- AlSn₂NbO₆ (space group R3, no. 146): HSE06 complexity factor of the holes in HSE06 1.0, hole mass in HSE06, in the lightest direction 0.45 mₑ, hole mass in HSE06, in the heaviest direction 0.54 mₑ, least vertical distance from the holes' band to the next, near its edge, in HSE06 2.50 eV, assured complexity factor of the holes in HSE06 1.0, assured density-of-states mass of the holes in HSE06 0.50 mₑ